formula  case  theory  remark  net Co growth per cycle at 100 °C [atoms/nm²]  net Si growth per cycle at 100 °C [atoms/nm²]
CoSi2-on-CoSi2(110) thermal ALD (Co/Si-terminated surface) with Co(iPr-dad)2 in the first half-cycle and Si3H8 in the second  doses: 10 Pa for 2 s then 100 Pa for 10 s, with 5 s purges, iPr-dad: 1,4-diisopropyl-1,4-diazabutadiene  a mean-field microkinetic model on rev-vdW-DF2 (worse than guessing on published processes)  this model missed its lab check; the model has no sink for the precursor's carbon, so any that stays limits growth; no growth of CoSi2, with solid Si3N4 favoured; that may be false, as this functional puts deposition too far uphill; not yet steady  0.00  0.0099